1. Sc₂Se₃ (No. 70): r2SCAN volumetric mass density 4.47 g/cm³, signed distance to the hull of all other phases (positive above) -100 meV per atom, cohesive energy 5.10 eV/atom [experiment: density = 4.55 g/cm³ (Sc2S3 type, orthorhombic, 298 K), cohesive energy = 4.91 eV per atom (heats of formation)]
2. ReAlSi (I4mm): r2SCAN+rVV10 volumetric mass density 9.97 g/cm³, cohesive energy 6.03 eV/atom
3. MnCo₄ (No. 139): r2SCAN volumetric mass density 8.42 g/cm³, signed distance to the hull of all other phases (positive above) 18 meV per atom, cohesive energy 4.51 eV/atom, density of states at the Fermi level 0.76 per eV per atom
4. ordered Cd₀.₅Zn₀.₅Te₀.₅Se₀.₅ (No. 160): r2SCAN volumetric mass density 5.56 g/cm³, signed distance to the hull of all other phases (positive above) 33 meV per atom, cohesive energy 2.51 eV/atom
5. cubic CrN: r2SCAN volumetric mass density 6.17 g/cm³, signed distance to the hull of all other phases (positive above) -315 meV per atom, cohesive energy 5.00 eV/atom [experiment: density = 6.12 g/cm³ (fcc), cohesive energy = 5.14 eV per atom (NaCl type)]
6. rock-salt HgSe (No. 225): r2SCAN volumetric mass density 9.83 g/cm³, signed distance to the hull of all other phases (positive above) 144 meV per atom, cohesive energy 1.61 eV/atom, density of states at the Fermi level 0.59 per eV per atom [experiment: HgSe (F-43m): cohesive energy = 1.82 eV per atom (298 K); HgSe (sphalerite, F-43m): density = 8.25 g/cm³]
7. chalcopyrite MgSnSb₂: r2SCAN volumetric mass density 4.62 g/cm³, signed distance to the hull of all other phases (positive above) 6 meV per atom, cohesive energy 2.73 eV/atom
8. La₂SiP₂O₂ (No. 72): r2SCAN volumetric mass density 4.88 g/cm³, signed distance to the hull of all other phases (positive above) 96 meV per atom, cohesive energy 5.81 eV/atom